DFT results

Calculations on beta-NaS with PBEsol yield an energy per atom referenced to the P-62m structure of 0.37 meV per atom.